Relaxed structures from a DFT study of these cases:
- bulk wurtzite Al0.67Sc0.33N; ordered alloy with zigzag chains of the rarer cation, stress-free
- bulk rock-salt TiN; stress-free
- a shorted capacitor of wurtzite Al0.67Sc0.33N (0001) between Ti-ended TiN(111) electrodes; 8 cation planes thick, ordered alloy with zigzag chains of the rarer cation, rock-salt TiN strained to fit the film, abrupt single-domain model

They can include metastable forms, forms that only their symmetry keeps from distorting, and reference structures, such as a clean host or a free molecule. Many lattices were held, and may come from another functional. Learned potentials proposed many of the starting structures, and made any amorphous part.

A periodic stack of film and electrode (32 Al, 73 N, 16 Sc and 32 Ti atoms), relaxed in r2SCAN+rVV10 with its third lattice vector free:
153
Lattice="5.6364 0 0 0 9.8101 0 0.1289 -5.0129 30.049" pbc="T T T"
N 2.96 1.884 1.685
N 0.151 3.118 1.702
N 0.15 6.761 1.719
N 2.972 7.98 1.711
N 5.5 0.034 2.035
N 2.682 4.93 2.013
Sc 2.025 0.027 2.239
Sc 4.795 4.934 2.302
Al 4.702 1.752 2.408
Al 1.894 3.247 2.442
Al 4.713 8.132 2.443
Al 1.897 6.611 2.453
N 4.616 1.888 4.239
N 2.163 0.011 4.3
N 1.802 3.131 4.296
N 1.809 6.711 4.308
N 4.644 8.027 4.297
N 4.867 4.937 4.379
Sc 0.026 0.071 4.633
Al 2.867 1.68 4.935
Al 0.025 3.285 4.936
Sc 2.793 4.919 4.872
Al 0.022 6.583 4.947
Al 2.87 8.163 4.943
N 0.094 0.465 6.589
N 2.933 1.799 6.806
N 0.093 3.258 6.809
N 0.039 6.578 6.812
N 2.865 8.006 6.824
N 2.68 4.913 7.005
Al 4.703 1.782 7.419
Al 1.873 3.227 7.44
Sc 1.944 -0.007 7.498
Sc 4.729 4.878 7.496
Al 1.806 6.563 7.467
Al 4.574 7.878 7.594
N 5.533 -0.41 7.722
N 4.617 1.746 9.312
N 1.797 3.082 9.332
N 1.698 6.611 9.36
N 4.476 7.772 9.459
N 4.802 4.783 9.644
N 2.043 -0.05 9.71
Sc 5.506 -0.14 9.793
Al 2.856 1.65 9.987
Al 5.66 3.126 9.993
Sc 2.718 4.858 9.952
Al 2.749 8.02 10.046
Al 5.596 6.451 10.058
N 2.845 -1.884 11.917
N 2.927 1.752 11.862
N 0.107 3.013 11.868
N 0.052 6.561 11.923
N 5.451 -0.111 12.124
N 2.649 4.831 12.116
Sc 1.92 -0.055 12.296
Sc 4.749 4.774 12.415
Al 4.636 -1.794 12.489
Al 4.681 1.59 12.479
Al 1.86 3.136 12.502
Al 1.821 6.502 12.534
N 4.566 -1.908 14.368
N 4.587 1.714 14.356
N 1.765 3.022 14.374
N 1.748 6.604 14.4
N 2.022 -0.082 14.551
N 4.832 4.8 14.609
Sc 5.551 -0.101 14.765
Sc 2.722 4.815 14.85
Al 2.801 -1.765 14.964
Al 2.82 1.589 14.962
Al 5.636 3.117 14.995
Al 5.615 6.493 14.992
N 2.876 -1.893 16.865
N 5.408 -0.095 16.903
N 2.892 1.719 16.858
N 0.072 2.991 16.888
N 5.693 6.623 16.887
N 2.579 4.815 16.964
Al 4.656 -1.727 17.415
Sc 1.863 -0.084 17.356
Al 4.664 1.538 17.422
Al 1.851 3.155 17.44
Sc 4.696 4.806 17.381
Al 1.84 6.471 17.433
Ti 4.746 -0.098 19.929
Ti 1.933 4.806 19.912
Ti 0.454 -2.571 19.959
Ti 3.291 -2.515 19.97
Ti 3.276 2.335 19.967
Ti 0.473 2.39 19.963
Ti 1.896 -0.09 20.145
Ti 4.716 4.814 20.153
N 1.877 -1.743 21.201
N 4.707 -1.72 21.191
N 0.47 0.746 21.198
N 3.325 0.728 21.2
N 1.889 3.186 21.189
N 4.697 3.161 21.205
N 0.509 5.633 21.199
N 3.287 5.651 21.197
Ti 1.892 -3.358 22.431
Ti 4.71 -3.347 22.444
Ti 0.473 -0.904 22.436
Ti 3.307 -0.906 22.443
Ti 4.71 1.547 22.433
Ti 1.892 1.557 22.443
Ti 0.491 3.998 22.443
Ti 3.291 4.002 22.437
N 0.481 -2.538 23.734
N 3.297 -2.542 23.74
N 1.889 -0.087 23.734
N 4.707 -0.086 23.728
N 0.479 2.364 23.741
N 3.299 2.368 23.734
N 1.889 4.819 23.727
N 4.708 4.818 23.734
Ti 1.883 -1.723 25.019
Ti 4.709 -1.715 25.024
Ti 0.472 0.72 25.024
Ti 3.302 0.728 25.025
Ti 1.89 3.19 25.026
Ti 4.701 3.181 25.021
Ti 0.484 5.632 25.025
Ti 3.29 5.624 25.024
N 4.696 -3.357 26.231
N 3.294 -0.874 26.247
N 1.878 1.55 26.232
N 1.904 -3.363 26.27
N 0.467 -0.915 26.267
N 4.722 1.544 26.272
N 0.477 4.03 26.25
N 3.286 3.99 26.269
Ti 0.472 -2.567 27.44
Ti 3.309 -2.478 27.436
Ti 1.874 -0.079 27.434
Ti 3.288 2.341 27.441
Ti 0.49 2.428 27.445
Ti 4.693 4.827 27.437
Ti 4.717 -0.086 27.509
Ti 1.9 4.818 27.515
N 1.86 -1.857 29.043
N 4.692 -3.202 29.078
N 1.868 1.696 29.08
N 4.682 3.039 29.059
N 4.934 -0.076 29.633
N 2.119 4.816 29.664
Al 2.931 -3.321 29.907
Al 5.748 -1.737 29.924
Al 5.755 1.578 29.933
Al 2.929 3.146 29.931
Sc 5.69 -4.988 29.964
Sc 2.876 -0.085 29.96
